First-principles data

crystal; space group; system; method; remark; result; observed
SiO₂; No. 182; neutral O interstitial, 36-atom supercell; DFT (PBEsol); -; "calculated widest gap in the density of states around E_F 4.010 eV; calculated gap between the highest occupied and lowest unoccupied levels 0.000 eV"; undoped SiO2 (amorphous, fused silica): band gap = 8.9 eV
GeSiO₄ (0 0 1) surface; No. 4; 7.1 Å thick film; optB88-vdW; -; E_vac − E_VBM 8.28 eV; -
CoNiB2; Pmc21; (010) surface, 11.7 Å film; DFT-LDA; doubtful: it includes the strain energy of another functional's geometry; E_surf 2.94 J/m2; -
fcc Pd (1 1 1) surface; -; 9.1 Å thick film; DFT (PBE); -; "mean nearest-neighbor separation 2.782 Å; film thickness (nucleus to nucleus) 6.833 Å; shortest interatomic distance 2.778 Å"; -
YGaAl₂N₄ (0 1 0) surface; No. 12; 6.1 Å thick film; HSE06 hybrid DFT; doubtful: the cells may differ in a second way, such as a distortion that only some of them made, so their differences needn't come from the stated change; E_vac − E_VBM 4.40 eV; -
orthorhombic CsPbBr₃ (0 1 0) surface; No. 62; 4.5 Å thick film; DFT (PBEsol); -; "mean nearest-neighbor separation 2.919 Å; film thickness (nucleus to nucleus) 5.122 Å; shortest interatomic distance 2.734 Å"; -
Cs₂TlFeF₆ (1 1 0) surface; No. 225; 9.9 Å thick film; DFT (PBE); -; largest local magnetic moment (spin contribution) 3.865 μB; -
sphalerite ZnSe (1 1 0) surface; -; 9.8 Å thick film; HSE06 hybrid DFT; -; E_vac − E_VBM 6.23 eV; ionisation energy = 6.82 eV ((110) face, photothreshold)
SnPtSSe3; Pm; neutral S vacancy (next to 2 Pt and 1 Sn), 24-atom cell, from the pure elements; rev-vdW-DF2; -; energy of formation 2.00 eV; -
hcp Cu (101̄1) surface; -; 3.9 Å thick film; DFT-LDA; -; near-Fermi-level density of states (DOS, window half-width ≈ 0.2 eV) 0.355 states/eV per atom; -
CaMg₃Te₈; No. 148; -; SevenNet-0 (machine-learned potential); -; "speed of sound (shear waves, polycrystal) 1.136 km s⁻¹; Debye temperature from elastic wave velocities 121.6 K"; -
SrGe₂ (112̄0) surface; No. 164; 10.3 Å thick film; DFT-LDA; doubtful: it includes the strain energy of another functional's geometry; E_surf 0.87 J/m2; -
TiWNi4; C2/m; -; PET-OMat-S (machine-learned potential); -; "Hill-averaged shear modulus G_H 77.08 GPa; Young's modulus (Voigt–Reuss–Hill average) 205.3 GPa"; -
SnSiGeC₃; No. 8; -; DFT-LDA; -; "harmonic average of the effective mass of holes over crystal directions 0.464 m0; SnSi₂C₃–SnGe₂C₃ mixing energy (P3m1 endmembers as reference) -2.292 meV atom⁻¹"; -
SnSiC₂; No. 156; neutral Sn-site vacancy (site 2 of 3), 36-site supercell, all Δμ = 0 relative to the elemental phases; PET-OMat-S (machine-learned potential); -; energy of formation 5.57 eV; -
WSi₃C₄; No. 156; -; r2SCAN meta-GGA; -; "unit cell dimension a 3.092 Å; unit-cell edge length c 21.17 Å"; -
hexagonal close-packed Zn; -; -; PBE+D3; -; near-Fermi-level density of states (DOS, window half-width ≈ 0.4 eV) 0.195 states/eV per atom; -
In₄Se₃S; No. 8; 2D form, 2 layers thick; PBE+D3(BJ); -; energy of cleavage 0.30 J/m2; -
BaTl₂ (101̄0) surface; No. 194; 9.1 Å thick film; PW91; doubtful: it includes the strain energy of another functional's geometry; E_surf 0.65 J/m2; -
Sn₄S₅Te₂Se; No. 8; -; SevenNet-l3i5 (machine-learned potential); -; ΔH_f -0.27 eV atom⁻¹; -
YHf₃; No. 44; -; DFT (PBEsol); -; average nearest-neighbor distance around Hf (CN = 12) 3.200 Å; -
Mg₂SSe; No. 115; Cl replacing Se, 1 of 8 replaced; r2SCAN+D4; doubtful: it includes the strain energy of another functional's geometry; ΔE_sub 1.47 eV; -
Ti₂SeS (1 0 0) surface; No. 44; 8.4 Å thick film; DFT (PBE); -; near-Fermi-level density of states (DOS, window half-width ≈ 0.2 eV) 0.822 states/eV per atom; -
FeTi₂S₂Se₂; No. 12; -; PET-OMat-S (machine-learned potential); -; ΔH_f -1.01 eV atom⁻¹; -